Simulation summary

optB88-vdW run on Nb2CP MAX phase finished: D(E) averaged from about 0.4 eV below to about 0.4 eV above E_F = 0.347 states/eV per atom
SCAN run on WCu5 (P6322, hexagonal) finished: D(E) averaged from about 0.4 eV below to about 0.4 eV above E_F = 0.569 states/eV per atom
SCAN run on Si5C2Ge2Sn (R3m), B substituting for C (site 1 of 2), 25% B finished: D(E) averaged from about 0.4 eV below to about 0.4 eV above E_F = 0.189 states/eV per atom
DFT-PBE run on Hf3SnS5Se2Te (Cm, monoclinic) finished: D(E) averaged from about 0.4 eV below to about 0.4 eV above E_F = 0.232 states/eV per atom, mixing energy relative to Sn4S5Se2Te and Hf4S5Se2Te in the Cm structure = 35.93 meV per atom
DFT-PBEsol run on ordered W0.5Mo0.5Al3 (P-1, triclinic) finished: D(E) averaged from about 0.4 eV below to about 0.4 eV above E_F = 0.523 states/eV per atom, DOS spin polarization near E_F = 6.40 %, largest on-site spin moment = 0.396 μB
DFT-PBE run on TaWS4, chlorine on the sulfur site (next to 1 Ta and 2 W) in a sheet, Cl doping level: 4.17% finished: D(E) averaged from about 0.4 eV below to about 0.4 eV above E_F = 0.360 states/eV per atom
DFT-PBE run on ThCr2Si2-type BaPd2As2, neutral interstitial boron atom, 25-atom supercell (remark: doubtful: the average over energy may be far from the value at the Fermi level itself, and can even change the other way) finished: D(E) averaged from about 0.4 eV below to about 0.4 eV above E_F = 0.420 states/eV per atom
DFT-r2SCAN run on GeSiCSn (R3m, rhombohedral), nitrogen on the carbon site, substituted fraction x = 1/7 finished: D(E) averaged from about 0.4 eV below to about 0.4 eV above E_F = 0.107 states/eV per atom
rev-vdW-DF2 run on ordered Hf0.2Ti0.8N (C2/m, monoclinic), neutral titanium vacancy (site 1 of 2), 30-atom supercell finished: D(E) averaged from about 0.4 eV below to about 0.4 eV above E_F = 0.309 states/eV per atom
TPSS run on In5P3Bi2 (I-4m2, tetragonal) (remark: doubtful) finished: D(E) averaged from about 0.4 eV below to about 0.4 eV above E_F = 0.079 states/eV per atom
DFT-PBEsol run on Ag7Cu6Al (Pm, monoclinic), neutral copper vacancy (site 6 of 6), 28-atom supercell finished: D(E) averaged from about 0.4 eV below to about 0.4 eV above E_F = 0.294 states/eV per atom
DFT-PBEsol run on Mo2Ni3P (P63/mmc, hexagonal) finished: D(E) averaged from about 0.4 eV below to about 0.4 eV above E_F = 0.849 states/eV per atom